DFT results

- ordered Al<sub>0.5</sub>In<sub>0.5</sub>P [P-4m2]: DFT-LDA electron band mass 0.34 m0
- ordered Bi<sub>2</sub>Se<sub>0.5</sub>S<sub>2.5</sub> [Pm], 2D sheet, number of layers: 2: PBE+D3(BJ) (remark: doubtful) electron affinity 5.1 eV
- In<sub>3</sub>PAsSb (010) [Cm], 8.7 Å thick film: DFT (PBEsol) electron affinity 3.9 eV
- NbTiCN [P4/mmm], neutral Ti-site vacancy, relative to the pure elements, supercell of 32 atoms: AM05 (remark: doubtful: it includes the strain energy of another functional's geometry) ΔE<sub>f</sub> 4.3 eV